Formula, Case, Functional, Remark, Result
amorphous 2:1:2 indium-gallium-zinc oxide, "Ga atom (with a share of the trapped electrons; neighbours O at 1.86, 1.89 and 1.94 Å; nearest metal In at 2.69 Å; 1.48 Å from the defect) at an O vacancy with one H 3.2 Å away (charge -1; as H on metal; the missing O was bonded to 1 In, 1 Ga and 2 Zn; the metals nearest to the vacant site are Ga at 1.5 Å, In at 1.9 Å, Zn at 2.2 Å, In at 3.0 Å and In at 3.6 Å)", HSE06 ΔSCF on r²SCAN geometries, "not checked against measurements; a learned potential made the glass; metals trap two of the electrons, and in HSE06 such forms are almost never as stable as charge +1; without the cell's charged background, about 0.2 eV higher per unit of positive charge", Ga 2p XPS binding energy shift vs. the mean over Ga atoms in the defect-free film -0.50 eV
one N2 molecule on free-standing graphene with a divacancy, -, r²SCAN+rVV10, "r2SCAN+rVV10 missed its lab check on the few such cases measured; bonds of the sheet break open; one such state, which may not be the lowest", E(chemisorbed) − E(free gas) -5.15 eV